{"formula": "As vacancy near the interface of In0.5Al0.5As strained in-plane to the In0.5Ga0.5As(001) lattice", "case": "d_int = 9.5 Å in In0.5Ga0.5As (interface #2), 1NN shell: 2 Ga, 2 In", "xc": "hybrid DFT (HSE06)", "remark": "one site in one model; one charge is only metastable; the defect moves or rebonds away from this site; not converged with the cell's size; this method missed its lab check; includes rebonding", "mass-weighted displacement ΔQ between charge states -1 and -3 [amu^½ Å]": 12.7}
{"formula": "4H-SiC", "case": "magnesium-hydrogen pair (Mg_Si–H_i), quasi-cubic (k) Si site, total magnetic moment 2 μB for q = +1 and 1 μB for q = 0, metastable configuration for q = +1", "xc": "hybrid DFT (HSE06)", "mass-weighted displacement ΔQ between charge states +1 and 0 [amu^½ Å]": 0.93, "max. atomic displacement, +1/0 [Å]": 0.14}
{"formula": "AlN", "case": "calcium-hydrogen pair (Ca_Al–H_i), N↑ − N↓ equivalent to 0 μB at q = 0 and 1 μB at q = -1, higher-lying local minimum at q = -1", "xc": "DD-r2SCAN", "remark": "one charge is never the lowest (negative U)", "mass-weighted displacement ΔQ between charge states 0 and -1 [amu^½ Å]": 1.61, "max. atomic displacement, 0/-1 [Å]": 0.63}
{"formula": "monoclinic HfO2", "sg": "P21/c, No. 14", "case": "strontium-lithium pair (Sr_Hf–Li_i), spin state with total moment 0 μB for defect charge +1 and 1 μB for defect charge 0", "xc": "DFT (r2SCAN)", "remark": "one charge is never the lowest (negative U)", "mass-weighted displacement ΔQ between charge states +1 and 0 [amu^½ Å]": 7.83, "max. atomic displacement, +1/0 [Å]": 1.51}
{"formula": "an N vacancy near the interface of Si3N4 on Si(111)", "case": "1.2 Å into the amorphous Si3N4 from interface 1, at a site bonded to 3 Si", "xc": "hybrid DFT (HSE06)", "remark": "one site in one model; a metastable level; this method missed its lab check; includes rebonding", "mass-weighted displacement ΔQ between charge states 0 and -1 [amu^½ Å]": 13.8}
{"formula": "beta-Si3N4", "sg": "P63/m", "case": "Tc on Si's site, net spin 2 μB at charge -3 and 3 μB at charge -4, in a metastable form at charge -3", "xc": "DFT (r2SCAN)", "remark": "one charge is never the lowest (negative U); an unsure charge correction", "mass-weighted displacement ΔQ between charge states -3 and -4 [amu^½ Å]": 4.37, "max. atomic displacement, -3/-4 [Å]": 0.69}
{"formula": "an O vacancy near the interface of SiO2 on the polar faces of 4H-SiC (model 3)", "case": "5.3 Å into the amorphous SiO2 from interface 1, the Si face, (0001), of 4H-SiC against SiO2, at a site bonded to 2 Si", "xc": "hybrid DFT (HSE06)", "remark": "one site in one model; one charge is only metastable; this method missed its lab check; includes rebonding", "mass-weighted displacement ΔQ between charge states +1 and 0 [amu^½ Å]": 13.1}
{"formula": "ceria (CeO2)", "sg": "Fm-3m, No. 225", "case": "scandium-on-cerium substitution, spin state with total moment 2 μB for defect charge +1 and 1 μB for defect charge 0", "xc": "hybrid DFT (HSE06)", "remark": "the same atoms are lower as another defect", "mass-weighted displacement ΔQ between charge states +1 and 0 [amu^½ Å]": 3.09, "max. atomic displacement, +1/0 [Å]": 0.31}